Crystal, Symmetry, Case, Functional, Result
SnGeS3, "P-31m, No. 162", -, r2SCAN+rVV10, DOS near E_F (about ±0.2 eV) 0.427 states/eV per atom
VRuCoNi, "Pmmm, No. 47", on the lattice of VRuCoPt, LDA, DOS near E_F (about ±0.2 eV) 1.120 states/eV per atom; average v_F 2.440 10⁵ m/s; spin polarization ratio near the Fermi energy -3.09 %; maximum site-projected spin moment 0.775 μB